DFT results

r2SCAN gives germanium telluride [#160] (polar rhombohedral structure, in tension along [2-1-10], other stresses relaxed) (remark: past the first instability in r2SCAN) a shortest Ge-Te distance (among the unstrained crystal's neighbours, at the highest stress) of 2.71 Å and a longest Ge-Te distance (among the unstrained crystal's neighbours, at the highest stress) of 3.58 Å.